Simulation summary

RbKW2O6 (space group Fm-3m) was studied in r²SCAN+rVV10 (remark: doubtful: the cell and its end members may not have kept one structure), where its KWO₃–RbWO₃ mixing energy (Pm-3m endmembers as reference) equals 2.525 meV atom⁻¹.